freestanding HfO₂ membrane with (112) faces and 8 cation layers, derived from the tetragonal P42/nmc polymorph, indexed on a 3.6 × 3.6 × 5.2 Å cell, with 1 × (O added as a peroxide) on each face per 36 Å² cell by r2SCAN+rVV10 (remark: not checked against measurements) => mean cation Bader charge in cation layer 1 (counted from the face with the higher vacuum level) 2.60 e, mean cation Bader charge in cation layer 2 (counted from the face with the higher vacuum level) 2.64 e, mean cation Bader charge in cation layer 3 (counted from the face with the higher vacuum level) 2.68 e, mean cation Bader charge in cation layer 4 (counted from the face with the higher vacuum level) 2.67 e, mean cation Bader charge in cation layer 5 (counted from the face with the higher vacuum level) 2.65 e, mean cation Bader charge in cation layer 6 (counted from the face with the higher vacuum level) 2.69 e